Simulation summary

r2SCANh predicts that CaNaP (P-62m, no. 189) has a formation energy per atom of -0.98 eV atom⁻¹.
r2SCAN+rVV10 gives PbGePo2 (R3m) an elastic shear modulus of 15 GPa and an E of 38 GPa.
HSE06 gives Ag5VS4Br2 (Amm2) a computed smallest direct band-gap energy Eg,dir of 1.17 eV.
r2SCAN predicts that Na2MnSnS4 (I-4) has a largest site-resolved magnetic moment of 4.18 μB, a μ_0M_s of 0.00 T and an energy change from FM to the most stable non-FM ordering of -7 meV per magnetic atom.
r2SCAN gives IrCu (P-6m2) a K0 of 255 GPa.
r2SCAN+rVV10 predicts that Cs2CrSnCl6 (I4/mmm) has a formation energy per atom of -1.78 eV atom⁻¹.
r2SCAN predicts that CaGd2TlN (Imma) has a cell volume per atom of 23.2 Å3/atom.
r2SCAN gives MgTiMo2O6 (Imm2) a net magnetization of 0.00 μB/atom.
r2SCAN with spin-orbit coupling gives InKSn2 (P2_12_12_1, no. 19) a r²SCAN spin-splitting energy ΔE at the VBM of 244 meV, a r²SCAN spin-splitting energy ΔE at the CBM of 49 meV and a valence-band-edge valley splitting calculated with r²SCAN of 244 meV.
r2SCAN+U predicts that ordered Cs1.75Na1.25CeF6 (Cm, no. 8) has a density of 4.41 g/cm3 and a formation energy ΔEcp relative to the most competing phases of 29 meV per atom.
PBE predicts that Co3Ge2Mo3P (P-62m, no. 189) has a cell volume per atom of 13.1 Å3/atom.
HSE06 predicts that AuBr4Na (P-1, no. 2) has a computed smallest direct band-gap energy Eg,dir of 2.26 eV.